First-principles data

Compound, System, Theory, Remark, "log10(rate/s⁻¹) per free site from the gas at 1 Torr, 100 °C", "log10(rate/s⁻¹) per free site from the gas at 1 Torr, 200 °C", "log10(rate/s⁻¹) per free site from the gas at 1 Torr, 300 °C", "log10(rate/s⁻¹) per free site from the gas at 1 Torr, 400 °C", "lg(k/s⁻¹), adsorbed state → TS, at 100 °C", "lg(k/s⁻¹), adsorbed state → TS, at 200 °C"
α-cristobalite SiO2(101) with 4.9 single silanols per nm², "reaction O-Ni(iPr-amd)* + N2H4 → O-Ni(NHNH2)* + HiPr-amd (co-reactant's ligand exchange; following O-H* + Ni(iPr-amd)2 → O-Ni(iPr-amd)* + HiPr-amd; the grafted Ni is bonded to one O and one OH of the surface; iPr-amd = N,N'-diisopropylacetamidinato), 1.63 nm² cell", transition-state theory on RPBE//r2SCAN+rVV10, r2SCAN+rVV10 missed its lab check on barriers; a higher saddle may lie on the way; a spin crossing wasn't calculated; the products lie above the transition state; the reference surface isn't in its lowest form; the reference surface relaxed to a lower form; the surface rearranged as it relaxed, 4.2, 3.5, 3.1, 2.8, 7.0, 8.3